Calculated properties

| compound | space group | case | functional | remark | vertical luminescence energy for conduction-band electron capture, initial defect charge -4 [eV] | optical ionization energy (vertical) for electron detrapping from charge -5 [eV] |
|---|---|---|---|---|---|---|
| monoclinic HfO₂ | P2₁/c | Re_Hf center, spin state with total moment 1 μB for defect charge -4 and 0 μB for defect charge -5 | DD-r2SCAN | an unsure charge correction; such values missed their lab check | 0.11 | 1.77 |